With r²SCAN+D3(BJ)-ATM, we obtain for Ca<sub>Pd</sub> in Cu3Au-type Pd<sub>3</sub>Sn (site fraction 1/24) (remark: doubtful) a substitution energy of 0.1 eV.
With GGA-PBEsol, we obtain for a K<sub>2</sub>Ag<sub>2</sub>GeSe<sub>4</sub>(010) slab (Fddd) (13.7 Å thick) an electron affinity of 3.9 eV.
With HSEsol, we obtain for Nb<sub>4</sub>Pd<sub>3</sub>PtGe<sub>4</sub> (Pm) a volume of 15 Å³ per atom.
With GGA-PBEsol, we obtain for a SrSb<sub>2</sub>(010) slab (P2<sub>1</sub>/m) (13.0 Å thick) a work function of 3.5 eV.
With r²SCAN, we obtain for ZrNi<sub>2</sub>Al<sub>5</sub> (I4/mmm) a density of states within about 0.2 eV of the Fermi level of 0.296 states/eV per atom.
Calculations on the (101) surface of W3MoCr2 (P4/mmm) (11.6 Å film) with r²SCAN yield a surface energy of 3.7 J/m².
Calculations on the (010) surface of SrBiO2Br (P21/m) (8.5 Å film) with HSE12 yield a computed smallest direct gap of 4.615 eV.
With HSEsol, we obtain for SnPd7Te8 (Cm) (far pair) (remark: doubtful: it includes the strain energy of another functional's geometry) an interaction energy of the pair (negative for attraction) of 0.113 eV.
With GGA-PBEsol, we obtain for CdPbHg6Se8 (Pm) an energy of formation of -0.2 eV per atom.
Calculations on In<sub>3</sub>SnBi (P2<sub>1</sub>/m) with GGA-PBEsol yield a volume of 27 Å³ per atom.
Calculations on Co<sub>Cr</sub> (next to 8 Cr) in V<sub>3</sub>Cr<sub>5</sub> (Im-3m) (site fraction 1/20) with r²SCAN yield a substitution energy of 0.4 eV.
Calculations on a BaPtSi<sub>3</sub>(100) slab (I4mm) (6.6 Å thick) with GGA-PBEsol yield a work function of 3.7 eV.